As measured, Co (Fm-3m) has a = 3.544 Å (γ (β), face-centered cubic) and a density of 8.8 g/cm³ (fcc, 298 K).
Q: What does PBE give for face-centered cubic cobalt metal?
A: The cell parameter a is 3.517 angstrom, the crystal density is 8.999 g/cm3, the average nearest-neighbor distance is 2.487 angstrom and the average bond length from Co to its 12 closest atoms is 2.487 angstrom.

Experiment gives CdSe (wurtzite, P63mc) an ionisation energy of 6.62 eV (photothreshold).
Task: estimate the PBE result for a (11-20) slab of cadmoselite (cadmium(II) selenide) (film thickness 4.3 Å).
Answer: valence band maximum below the vacuum level 5.9 eV